Calculated properties

Crystal  Case  Functional  Remark  Result
m-ZrO2  tantalum-for-zirconium substitution neighboring a nitrogen-for-oxygen substitution, charge +1, spin 1/2, on the O site with 3 Zr at a mean 2.09 Å, about C1 symmetry, nucleus: O with 3 Zr at 2.03 to 2.18 Å, 2.81 Å from the atom with the most spin  r²SCAN on HSE06 geometries  this charge is never the stable one  e²qQ/h for ¹⁷O -0.79 MHz; Voronoi atomic spin population ρ 0.032 electrons
m-HfO2  zirconium-for-hafnium substitution neighboring a nitrogen-for-oxygen substitution, charge 0, spin 1/2, on the O site with 3 Hf at a mean 2.08 Å, about C1 symmetry, nucleus: O with 1 Zr at 2.04 Å and 2 Hf at 2.05 to 2.15 Å, 2.79 Å from the atom with the most spin  HSE06  this charge is never the stable one; the sign means little, as η is near 1  e²qQ/h for ¹⁷O 0.86 MHz; electric field gradient asymmetry parameter 0.93